Calculated properties

Calculations on ZrTiCo2Si2 in Imma with SevenNet-0 (machine-learned potential) yield a volume of 14.3 Å³/atom.
With r2SCAN, we obtain for Fr2ZnCdI6 in P-3m1, no. 164 (in the unit cell of Fr2MgZnI6) (remark: without LO-TO splitting) a highest zone-center phonon frequency of 146 cm-1.
Calculations on HfZr3Pd2 in P4mm with MS-B86bl yield a formation energy of -0.53 eV/atom.
Calculations on Ta2CoP in Amm2 with PBEsol+DMFT yield a largest lasting moment of a d shell in the paramagnet of 0.179 μB, a largest instantaneous moment of a d shell of 1.399 μB and a mass enhancement of the quasiparticles of 1.152.
Calculations on Rb2TiCl4Br2 in I4/mmm, no. 139 (ε_biax = +0.8% in the (001) plane) with HSE06 yield a calculated smallest direct gap of 3.136 eV.
With HISS, we obtain for SnGeO2 in P4/nmm, no. 129 (+1% uniaxial strain parallel to [100]) a calculated band gap of 1.54 eV.
Calculations on HfSi2C3 in Imm2, no. 44 with PBEsol yield a hole mass (harmonic mean over directions) of 0.924 m_e, a shear modulus (Hill average) of 68.13 GPa, a Young's modulus (Hill average) of 182.6 GPa, a Poisson's ratio (Hill average) of 0.340 and a longitudinal speed of sound in a polycrystal of 6.696 km/s.
With optB88-vdW, we obtain for PtGeS2Se in C2/m, no. 12 a mean electron effective mass of 0.43 m_e.
Calculations on LaCoAs in I41md, no. 109 with PBEsol+DMFT yield a calculated band gap of 0.00 eV.
With PBEsol, we obtain for Mg2PbGeAs4 in I-4, no. 82 a formation energy of -0.16 eV/atom.
Calculations on Ba3Al2MoO9 in P-3m1, no. 164 with r2SCAN yield a mean electronic relative permittivity of 4.694, a long-wavelength refractive index (mean over directions) of 2.167 and a birefringence (extraordinary less ordinary index) of -0.006.
Calculations on Al2HfN2 in R-3m (on the lattice of Sc2HfN2) with r²SCAN+D3(BJ) yield a mean distance to the nearest neighbour of 2.144 Å and a mean distance from the Al site to its 3 nearest neighbours of 2.052 Å.